DFT results

Within DFT-HSE06, N on O's site in amorphous Ga-Zn oxide (Ga:Zn = 1:1) (mean over 7 sites with 2 Ga + 1 Zn around the replaced O) (remark: a learned potential made the glass; not checked against measurements, and a related check on crystals missed) is found to have an O vacancy filling energy relative to ½N2 (q = 0 empty, q = -1 filled, EF at the CBM, negative if exothermic) of -0.41 eV and an O vacancy filling energy relative to ½N2 (q = +2 empty, q = -1 filled, EF at the CBM, negative if exothermic) of -1.71 eV.